First-principles data

Compound  Space group  Case  Functional  Remark  Result
the aqueous cleavage of the Si-Si bond of SiHF-Si on an edge of a ten-atom cage cut from silicon and capped with H, as on a (100) face (a cluster model of silicon) by NH2O⁻  -  3 further explicit waters, etchant at 1 mol/L, an alternative to the lowest path found, associative path  r2SCAN-D4/SMD//B3LYP-D4  this method missed its lab check; rough, as a constrained structure stands in for a saddle  Δ‡G at 25 °C (greatest increase from the reactants or any preceding local minimum) 63.0 kJ mol⁻¹
NbSi2 (niobium silicide)  P6_222, no. 180  O at a vacancy trap on the Si sublattice, O next to 1 Si, including the vacancy's formation, O taken from O2 gas, removed Si referred to the pure element  PBEsol on rescaled r2SCAN geometries  not checked against measurements  solution energy E_sol excluding zero-point energy 0.71 eV; ZPE-corrected solution energy (ZPE from r2SCAN) 0.74 eV
gaseous TiCl4(PH3)  -  name: tetrachloro(phosphine)titanium  ωB97M-V//ωB97X-D3(BJ)  -  change in anion energy upon optimization from the neutral structure to loosely bound fragments -0.52 eV
Zn-doped AlP (F-43m, 3.8×10²⁰ cm⁻³, 1.56% of Al sites substituted)  -  periodic array of neutral dopants, at the undoped r2SCAN lattice, no spin-orbit coupling  TASK on r2SCAN geometries  not checked against measurements  band velocity at EF normalised to the undoped value after correction for band folding by the dopant array 0.88; spectral weight retained by the unfolded band at EF 74 %; Zn contribution to the band at the Fermi level 4.6 %; site-projected band weight at the Fermi surface (replaced atom, before doping) 0.2 %
ferroelectric Pca2_1 ZrO2(001) film sandwiched between Ti-terminated TiN(111) electrodes under short-circuit conditions  -  8 cation planes thick, rock-salt TiN strained to fit the film, abrupt single-domain model, polarization counted from cubic fluorite, with 1/2 O removed and 1/2 F added for each outermost cation at its top interface, polarized away from the top interface  PBEsol with a finer k-mesh on r2SCAN+rVV10 geometries  not checked against measurements; includes any change in the interface's reconstruction  energy change from the stoichiometric interface (relative to O2 and F2 at 0 K, uncorrected) 0.94 eV per O replaced
rhombohedral BaTiO3  -  substitutional silicon impurity at the oxygen site (Si_O)  DFT (r2SCAN)  -  Bader charge of the Si atom in charge state +6 3.18 e; Bader charge of the Si atom in charge state +4 2.21 e; Bader charge of the Si atom in charge state +2 1.11 e; Bader charge of the Si atom in charge state 0 0.12 e
a shorted capacitor of polar (Pca21) Hf0.5Zr0.5O2 (001) between Ti-ended TiN(111) electrodes  -  8 cation planes thick, ordered alloy, rock-salt TiN strained to fit the film, abrupt single-domain model, polarization counted from cubic fluorite, with Nb in place of all the outermost cations and 1/2 O added for each outermost cation at its top interface, polarized toward the top interface  PBEsol with a finer k-mesh on r2SCAN+rVV10 geometries  the same calculation in HSE06 missed its lab check  electron barrier height for polarization directed away from the interface 0.80 eV; electron SBH at the interface on the head side of the polarization vector 1.14 eV; Φp (P pointing away from the interface) 3.25 eV; p-type SBH (polarization into the interface) 2.91 eV
alpha-Al2O3  R-3c  Ga on Al's site next to interstitial H, net spin 1 μB at charge -2 and 0 μB at charge -3, in a metastable form at charge -3  HISS + one-dimensional multiphonon theory with HSE06 coupling  the pair isn't bound at some charges; depends on where the coupling is taken; such values missed their lab check badly, and real capture can be far faster  direct multiphonon-emission cross section for conduction-band electron capture at 300 K, q = -2 1.6e-19 cm²
amorphous oxide of In and Ga in the atomic ratio 3:1  -  O atom (bonded to 3 In and 1 Ga; 3.12 Å from the defect) at interstitial H (charge +1; as a hydroxyl; nearest metals Ga at 2.2 Å, In at 2.6 Å, In at 3.0 Å, Ga at 3.1 Å and In at 3.2 Å)  HSE06 on r2SCAN geometries  such values missed their lab check; a learned potential made the glass  ¹⁷O NMR quadrupolar coupling parameter C_Q -2.14 MHz
H3O⁺-assisted cleavage of the Si–O bond by H3PO4 in water for the SiF3-OSi(OH)3 cluster model of SiO2  -  3 further explicit waters, etchant at 1 mol/L, its parts already together, associative path  r2SCAN-D4/SMD//B3LYP-D4  this method missed its lab check  Δ‡G at 25 °C (greatest increase from the reactants or any preceding local minimum) 55.6 kJ mol⁻¹; log10(k_Eyring/s⁻¹) per bond at 25 °C with 1 mol/L pre-associated etchant 3.0
(0001)-oriented wurtzite Al0.67Sc0.33N between shorted (110)-oriented molybdenum electrodes  -  8 cation planes thick, ordered alloy with zigzag chains of the rarer cation, bcc Mo strained to fit the film, abrupt single-domain model, with W in place of the metal of the electrode's first plane at its top interface  PBEsol on r2SCAN+rVV10 geometries  not checked against measurements; such voltages were far off in lab checks, mostly with the wrong sign  built-in voltage (ΦBn,top − ΦBn,bottom)/q at D = 0 0.00 V
solid Zr(C11H19O2)4 (C11H19O2 has SMILES CC(C)C(=O)C=C([O-])CC(C)(C)C)  -  molecular crystal, space group C2/c, 2 formula units per primitive cell, hypothetical packing copied from the Hf analogue  PBE0-D4//rev-vdW-DF2  the same calculation in rev-vdW-DF2 missed its lab check on differences between like compounds  energy of sublimation in the static-lattice approximation 161.2 kJ mol⁻¹; latent heat of sublimation at 298 K 159.1 kJ mol⁻¹; D4 term of the sublimation energy excluding zero-point and thermal effects 201.3 kJ mol⁻¹
gas-phase proton-transfer reaction Sn(CH3)(NH2)3 + NH3 → Sn(NH2)4 + CH4  -  -  ωB97M-V//ωB97X-D3(BJ)  -  enthalpy change from reactants to products at 298 K -23.7 kJ mol⁻¹; Gibbs free energy of reaction at 100 °C and 1 bar -13.9 kJ mol⁻¹; Gibbs free energy of reaction at 200 °C and 1 bar -11.7 kJ mol⁻¹; Gibbs free energy of reaction at 300 °C and 1 bar -9.6 kJ mol⁻¹; Gibbs free energy of reaction at 400 °C and 1 bar -7.6 kJ mol⁻¹
the reaction SiHCl3* → SiCl3* + H* on Si-terminated TaSi2(10-12) precovered with 7.9 Br per nm²  -  1.53 nm² cell  r2SCAN+rVV10//rev-vdW-DF2  the same calculation in rev-vdW-DF2 missed its lab check on clean surfaces' barriers; the layer has a lower arrangement that the search missed; the barrier may be too high, as the path starts above the reactants' lowest state; the surface itself rearranges; the layer rearranges into a higher form than its reference, and a lower one may exist; may include a further rebuilding of the surface  ETS relative to the gas-phase reactant 2.20 eV
reaction AlCl3* → AlCl2* + Cl* on Al-terminated γ-TiAl(110) precovered with 3.7 CH3CH(CH3)O per nm²  -  1.37 nm² cell  r2SCAN+rVV10//rev-vdW-DF2  the same calculation in rev-vdW-DF2 missed its lab check on clean surfaces' barriers; the layer rearranges into a higher form than its reference, and a lower one may exist; the search may have missed a lower arrangement of the layer; any barrier to entering the layer is left out; no saddle, as the path falls straight to the products; the slab's lower magnetic state isn't used  highest energy on the proposed pathway, relative to the vapour-phase reactant -1.82 eV
4H-SiC  -  chlorine-fluorine pair (Cl_C–F_i), 4H polytype, charge +1, spin 1/2, on the hexagonal site of C, about C1 symmetry, nucleus: Si with 4 C at 1.87 to 1.91 Å, 3.13 Å from the atom with the most spin  PBEsol on HSE06 geometries  the isotropic part lacks core polarization  isotropic HFCC of ²⁹Si -30.6 MHz; anisotropic part b of the silicon-29 hyperfine interaction (where A∥ = a + 2b) -1.98 MHz
Al(C2H5)3* → Al(C2H5)2* + C2H5* on aluminum-terminated D0₂₃-phase ZrAl3(110)  -  -  harmonic transition-state theory on RPBE//rev-vdW-DF2  it probably has a faster way to split; the saddle is mainly another motion than the bond's breaking; a reactant or product has no intact minimum; further bonds break past the saddle  log10 of the forward rate coefficient in s⁻¹ at 200 °C 12.2; log10 of the forward rate coefficient in s⁻¹ at 300 °C 12.3; log10 of the forward rate coefficient in s⁻¹ at 400 °C 12.4; log10 of the reactive uptake coefficient per gas-surface collision at T = 300 °C -6.7
adsorbate-free W(110)  -  Cl atom (bonded to 3 W of the surface; one of 3 alike) of reacted InCl3 (split into In (on W) and 3 × Cl (on W)), coverage 0.88 per nm²  PBEsol ΔSCF on r2SCAN+rVV10 geometries  its lab check passed, but had no case like this; other products may be lower  BE(Cl 2p3/2) relative to the Fermi edge with single-line experimental calibration 199.66 eV
surface-hydroxylated m-ZrO2(-111) (4.5 OH_br/nm²)  -  Cl atom (bonded to Ti, and to Zr of the surface; one of 2 alike) of intact adsorbed TiCl4, coverage 0.75 per nm²  r2SCAN ΔSCF on r2SCAN+rVV10 geometries  not checked against measurements; a bond of the surface opens  Cl 2p3/2 binding energy minus that of Cl bonded to Ti in gaseous TiCl4 -2.69 eV; Cl 2p3/2 CLS in the initial-state approximation, relative to Cl bonded to Ti in isolated TiCl4 molecules -1.45 eV; final-state relaxation contribution to the Cl 2p3/2 chemical shift from chlorine bonded to titanium in the free TiCl4 molecule -1.24 eV
gas-phase oxidative-addition TS for Rh(CH2CHCH2)(CO)2 + GeH4 → RhH(CH2CHCH2)(GeH3)(CO)2  -  singlet path  ωB97X-D3(BJ)  -  magnitude of the imaginary vibrational frequency 89 cm-1; total Hirshfeld charge of the reactant 1 fragment 0.07 e
amorphous oxide of In and Ga in the atomic ratio 1:5  -  O atom (bonded to 1 In and 2 Ga; 2.91 Å from the defect) at interstitial H (charge -1; as a hydroxyl; nearest metals In at 2.5 Å, Ga at 2.6 Å, Ga at 2.6 Å, In at 3.0 Å and Ga at 3.2 Å)  DFT (r2SCAN)  such values missed their lab check; a learned potential made the glass; metals trap two of the electrons, and in HSE06 such forms are almost never as stable as charge +1  ¹⁷O NMR quadrupolar coupling parameter C_Q 5.91 MHz; asymmetry parameter η of the electric field gradient tensor 0.24
Fe on Si's site near the interface of pseudomorphic Si0.75Ge0.25 on Si(001)  -  2.1 Å into the Si0.75Ge0.25 from interface 1, at a site bonded to 4 Si  TASK  one site in one model; one charge is only metastable  energy of the -1/-2 transition level relative to the valence-band edge of Si0.75Ge0.25 0.98 eV
RuSi (ruthenium silicide)  Pm-3m, no. 221  in uniaxial strain normal to (100), lateral lattice held  DFT (r2SCAN)  not checked against measurements; run without spin, though a magnetic state lies lower at the highest stress; approximate; only a few wavevectors were tested  critical true stress σc (phonon instability occurs first) 34.5 GPa; critical engineering tensile strain εc for the first lattice instability 9.2 %
gaseous PtI4  -  name: platinum tetraiodide  binary-encounter-Bethe (BEB) theory on G0W0 levels//ωB97X-D3(BJ)  not checked against measurements  total electron impact ionisation cross-section at 70 eV 28.6 Å²; total electron impact ionisation cross-section at 100 eV 26.4 Å²; total electron impact ionisation cross-section at 200 eV 19.4 Å²; total electron impact ionisation cross-section at 500 eV 10.8 Å²; total electron impact ionisation cross-section at 1000 eV 6.42 Å²
cubic CaF2  -  calcium vacancy (V_Ca), net spin 1 μB at charge -1 and 0 μB at charge -2  hybrid DFT (HSE06)  one vibration describes it poorly; from an extrapolated curve; such barriers missed their lab check, and real ones can be far lower  classical barrier to hole trapping by the defect in charge state -2, from configuration-coordinate curves 0.08 eV
TiB2 (titanium boride)  P6/mmm, no. 191  Cd impurity, rich limits set by the pure elements or spontaneous vacancies, ignoring other compounds  RPBE on r2SCAN geometries  not checked against measurements; may not be converged with the cell's size; this route is in doubt  equilibrium interstitial diffusion activation energy Q in the Ti-rich limit, measured from its lowest-energy site 8.71 eV; equilibrium interstitial diffusion activation energy Q in the B-rich limit, measured from its lowest-energy site 11.81 eV
Nb4N3 (niobium nitride)  I4/mmm, no. 139  O_i migration, at rest O takes a site of N and pushes that atom out  PBEsol on rescaled r2SCAN geometries  not checked against measurements; the lowest interstitial has a host atom off its site, which may take a high barrier to reach; in the undisturbed crystal it would dissolve less, bind to vacancies more strongly and perhaps move faster; a lower path may have been missed; reaching this path from the most stable site may cost more  migration energy Em within the (001) plane excluding ZPE 3.50 eV; Em in the (001) plane (incl. r2SCAN ZPE) 3.48 eV
O vacancy near the a-Al2O3/monolayer-MoS2 interface  -  6.2 Å into the amorphous Al2O3 from interface 1, total charge 0, reaction: the O vacancy + H2 → 2 H on its cations  r2SCAN+rVV10  one path at one site in one model; may include a change elsewhere in the stack; the H2 is bound to the site; not checked against measurements  energy change of the reaction (products minus reactants) -2.80 eV
one S atom on free-standing monolayer 1H-WS2 with one S vacancy in the upper face  -  -  rev-vdW-DF2 on r2SCAN+rVV10 geometries  barely checked against measurements  energy required to remove the atom from its most stable site to the free-atom state 6.18 eV; energy of the deepest site relative to adsorption on the pristine sheet -4.20 eV
alpha-quartz GeO2  -  Cl_i migration, path: the lowest for long-range travel along one line, charge -1  hybrid DFT (HSE06)  a rival form or path lies close; not checked against measurements  migration volume (positive if pressure raises the barrier) 1.4 Å³; rate of change of the diffusion barrier with equibiaxial tensile strain in the (001) plane -4 meV/%; lower limit over orientations of the slope of hopping barrier versus tensile strain, uniaxial loading along [100] -17 meV/%; largest (most positive) strain coefficient of the migration energy among orientations, under uniaxial tension along [100] 17 meV/%
intermediate of the gas-phase ligand exchange Co(acac)2 + AlH(CH3)2 → CoH(acac) + Al(acac)(CH3)2  -  quartet, with both the old and the new bonds; acac: acetylacetonate  PBE0-D3(BJ)//ωB97X-D3(BJ)  not checked against measurements  relative enthalpy at 298 K (vs. separated reactants) -132.6 kJ mol⁻¹
amorphous In-Ga-Zn-O (In:Ga:Zn = 2:1:1)  -  Ga atom (bonded to 4 O; 3.82 Å from the defect) at an O vacancy holding one H (charge -1; as H on metal; the missing O was bonded to 1 Ga and 2 Zn; nearest metals Zn at 1.6 Å, Ga at 1.6 Å, Zn at 2.6 Å, Zn at 2.7 Å and Zn at 3.4 Å)  DFT (r2SCAN)  such values missed their lab check; a learned potential made the glass; it may ionize in a larger cell; metals trap two of the electrons, and in HSE06 such forms are almost never as stable as charge +1  C_Q (e²qQ/h) of ⁷¹Ga -12.5 MHz; asymmetry parameter η of the electric field gradient tensor 0.77